Computed values

1. HfVSe4 [C2/m]: r²SCAN+rVV10 nearest neighbours (V–Se) 2.53 Å, nearest neighbours (Hf–Se) 2.63 Å
2. MgFeCoP2 [I-4m2]: r2SCAN nearest neighbours (Co–P) 2.18 Å, nearest neighbours (Fe–P) 2.18 Å, nearest neighbours (Mg–P) 2.86 Å
3. PdAu5Ga4 [C2/m]: r2SCAN nearest neighbours (Pd–Ga) 2.54 Å, nearest neighbours (Au–Ga) 2.57 Å
4. Cs3IrH6 [Fm-3m]: r2SCAN nearest neighbours (Ir–H) 1.68 Å, nearest neighbours (Cs–H) 2.87 Å
5. RhCmO3 [Pnma]: r2SCAN nearest neighbours (Rh–O) 2.05 Å, nearest neighbours (Cm–O) 2.29 Å
6. Ra2AlAmO5 [P21]: r2SCAN nearest neighbours (Al–O) 1.76 Å, nearest neighbours (Am–O) 2.21 Å, nearest neighbours (Ra–O) 2.71 Å
7. LaNi2SnSb [P4/nmm]: r2SCAN nearest neighbours (Ni–Sb) 2.52 Å, nearest neighbours (Ni–Sn) 2.58 Å, nearest neighbours (La–Ni) 3.31 Å
8. CsPaPo3 [Pm-3m]: r²SCAN+rVV10 nearest neighbours (Pa–Po) 3.03 Å, nearest neighbours (Cs–Po) 4.28 Å
9. In4GaSn2 [R-3m]: r2SCAN nearest neighbours (In–Ga) 2.93 Å, nearest neighbours (In–Sn) 3.01 Å
10. CoIr3 [I4/mmm]: r2SCAN nearest neighbours (Co–Ir) 2.67 Å, nearest neighbours (Ir–Ir) 2.67 Å
11. PtAl2Br4Cl4 [C2/m]: r²SCAN+rVV10 nearest neighbours (Al–Cl) 2.09 Å, nearest neighbours (Al–Br) 2.38 Å, nearest neighbours (Pt–Br) 2.45 Å
12. Cu8GaAl2 [C2/m]: r2SCAN nearest neighbours (Cu–Al) 2.50 Å, nearest neighbours (Cu–Cu) 2.53 Å, nearest neighbours (Cu–Ga) 2.54 Å
13. Y6Ir2AuTe3 [C2/m]: r²SCAN+rVV10 nearest neighbours (Y–Ir) 2.78 Å, nearest neighbours (Y–Au) 2.95 Å, nearest neighbours (Y–Te) 3.08 Å
14. SrCu3O4 [P4/mmm]: r2SCAN nearest neighbours (Cu–O) 1.92 Å, nearest neighbours (Sr–O) 2.63 Å
15. Hf2CuSi [P21/m]: r2SCAN nearest neighbours (Cu–Si) 2.35 Å, nearest neighbours (Hf–Cu) 2.71 Å
16. Zn2Sn3O8 [P63mc]: r2SCAN nearest neighbours (Zn–O) 2.00 Å, nearest neighbours (Sn–O) 2.04 Å
17. NaTeBr4 [Cccm]: r²SCAN+rVV10 nearest neighbours (Te–Br) 2.71 Å, nearest neighbours (Na–Br) 2.90 Å
18. Y2Ag2Al [Immm]: r2SCAN nearest neighbours (Ag–Al) 2.69 Å, nearest neighbours (Y–Ag) 3.06 Å
19. ZrTiSn [I4/mmm]: r2SCAN nearest neighbours (Ti–Ti) 2.85 Å, nearest neighbours (Ti–Sn) 2.88 Å, nearest neighbours (Zr–Sn) 2.94 Å
20. KGd(SO4)2·H2O [P21/c]: r2SCAN nearest neighbours (H–O) 0.97 Å, nearest neighbours (S–O) 1.46 Å, nearest neighbours (Gd–O) 2.33 Å, nearest neighbours (K–O) 2.70 Å
21. Pd9Si2Sb [P4/mmm]: r2SCAN nearest neighbours (Pd–Pd) 2.70 Å, nearest neighbours (Pd–Si) 2.70 Å, nearest neighbours (Pd–Sb) 2.77 Å
22. BaMgZn2 [Pnma]: r2SCAN nearest neighbours (Zn–Zn) 2.49 Å, nearest neighbours (Mg–Zn) 2.85 Å, nearest neighbours (Ba–Zn) 3.48 Å
23. Na4MgBr6 [Cc]: r²SCAN+rVV10 nearest neighbours (Mg–Br) 2.46 Å, nearest neighbours (Na–Br) 2.75 Å
24. AuGa2Cl8 [C2/m]: r²SCAN+rVV10 nearest neighbours (Ga–Cl) 2.12 Å, nearest neighbours (Au–Cl) 2.45 Å
25. CaSb2 [P21/m]: r²SCAN+rVV10 nearest neighbours (Sb–Sb) 2.92 Å, nearest neighbours (Ca–Sb) 3.25 Å
26. SrPt5Si3 [Cmcm]: r2SCAN nearest neighbours (Pt–Si) 2.28 Å, nearest neighbours (Sr–Si) 3.37 Å
27. CoRuIr [Cmcm]: r2SCAN nearest neighbours (Co–Ir) 2.58 Å, nearest neighbours (Co–Ru) 2.62 Å
28. MgHfAgIn [P4mm]: r2SCAN nearest neighbours (Mg–Ag) 2.82 Å, nearest neighbours (Hf–Ag) 2.97 Å, nearest neighbours (Hf–In) 3.09 Å
29. MnFe6P4 [P-6m2]: r2SCAN nearest neighbours (Fe–P) 2.20 Å, nearest neighbours (Mn–P) 2.61 Å
30. Bi2NiMnO6 (bismuth nickel manganese oxide) [R3]: r²SCAN+U nearest neighbours (Mn–O) 1.91 Å, nearest neighbours (Ni–O) 2.02 Å, nearest neighbours (Bi–O) 2.32 Å
31. Ta2SnB [P63/mmc]: r2SCAN nearest neighbours (Ta–B) 2.24 Å, nearest neighbours (Ta–Sn) 2.96 Å
32. CeCoIn5 [P4/mmm]: r2SCAN nearest neighbours (Co–In) 2.72 Å, nearest neighbours (In–In) 2.86 Å, nearest neighbours (Ce–In) 3.28 Å